DFT results

Compound; Case; Functional; Quadrupole coupling eQVzz/h of ¹⁴N [MHz]; Net spin on the atom (in its Voronoi cell) [electrons]
gallium nitride (GaN); Beᵢ–Mn(Ga) pair, charge +1, spin 5/2, about Cs symmetry, nucleus: N with 1 Be at 1.66 Å, 3 Ga at 1.98 to 2.06 Å and 1 Mn at 2.18 Å, 2.18 Å from the atom with the most spin, mean of 2 alike; r2SCAN on HSE06 geometries; -1.11; 0.074